DFT results

Compound; Space group; Case; Functional; Remark; Closest separation of the S atom pair [Å]
Sr4Zn3SF13; P-62m, #189; middle pair; HSE06 hybrid DFT; doubtful: the cell's symmetry or starting geometry may have kept it from a lower structure; 4.015
Ca4Ta4SO13; P1, #1; close pair; HSE06 hybrid DFT; -; 2.984